Simulation summary

DFT-PBEsol gives Te substituting for S in La8P3NS3 [R-3m] (1 in 6) a DOS near E_F (about ±0.4 eV) of 0.614 states/eV per atom.
DFT-r2SCAN predicts that Au12CdMg19 [P312] (remark: doubtful) has a DOS near E_F (about ±0.4 eV) of 0.314 states/eV per atom.
r2SCAN+SOC gives P substituting for C (site 1 of 3) in SnSi5C3Ge3 [Pmm2] (1 in 12) a DOS near E_F (about ±0.4 eV) of 0.096 states/eV per atom.
DFT-r2SCAN gives bismuth on the tantalum site (BiTa) (site 1 of 2) in 4Hb-tantalum diselenide (substitution level 1/16) (remark: doubtful: the cells may differ in a second way, such as a distortion that only some of them made, so their differences needn't come from the stated change) a DOS near E_F (about ±0.4 eV) of 0.462 states/eV per atom.
rVV10 gives NbS8W3 [Pm] a DOS near E_F (about ±0.4 eV) of 0.290 states/eV per atom.
DFT-r2SCAN predicts that a neutral tin monovacancy (VSn) (8-fold site) in Hf5Sn4 [P6_3/mcm] (36-atom supercell) has a DOS near E_F (about ±0.4 eV) of 0.508 states/eV per atom.
r2SCAN+SOC predicts that AlCuPtTi [F-43m] has a DOS near E_F (about ±0.4 eV) of 0.393 states/eV per atom.
DFT (LDA) gives Al5Zn [P2/m] a DOS near E_F (about ±0.4 eV) of 0.359 states/eV per atom.
DFT-r2SCAN gives tantalum on the niobium site (TaNb) in F6FeNb [Fm-3m] (substitution level 1/4) (remark: doubtful: the run may have ended in a false, metastable or unconverged electronic or spin state) a DOS near E_F (about ±0.4 eV) of 0.524 states/eV per atom and a spin polarization around the Fermi energy of -99.60 %.
DFT-HSE06 gives neutral platinum on the germanium site (PtGe) (site 2 of 3) in Ba2CuGe4Pt3 [P-4m2] (30-atom supercell) a DOS near E_F (about ±0.4 eV) of 0.444 states/eV per atom.
DFT-HSE06 predicts that AuInSn [F-43m] (remark: doubtful) has a DOS near E_F (about ±0.4 eV) of 0.267 states/eV per atom.
DFT-r2SCAN gives Ir6MnTi5 [P2/m] (remark: not the ground state) a DOS near E_F (about ±0.4 eV) of 0.623 states/eV per atom, a spin polarization around the Fermi energy of -11.19 %, a G_VRH of 98.67 GPa, a Hill Young's modulus E_H of 259.8 GPa, a maximum atom-resolved spin moment of 3.983 μB and a ν_H of 0.316.
DFT-r2SCAN predicts that manganese on the cobalt site (MnCo) (site 3 of 6) in Co6Cu5Ni [Pm] (substitution level 1/12) has a DOS near E_F (about ±0.4 eV) of 0.682 states/eV per atom, a spin polarization around the Fermi energy of -56.86 %, a total magnetic moment per cell of 25.26 μB and a maximum atom-resolved spin moment of 3.554 μB.
DFT-PBEsol predicts that a neutral zirconium monovacancy (VZr) (site 2 of 3) in C5TaWZr3 [Cm] (30-atom supercell) has a DOS near E_F (about ±0.4 eV) of 0.365 states/eV per atom.
r2SCAN+D3(BJ) gives a neutral selenium monovacancy (VSe) (site 3 of 7) in SSe7Sn3Ta [Pm] (24-atom supercell) a DOS near E_F (about ±0.4 eV) of 0.304 states/eV per atom.
TM gives Au substituting for Cu in CuO [P42/mmc] (1 in 16) a DOS near E_F (about ±0.4 eV) of 0.556 states/eV per atom.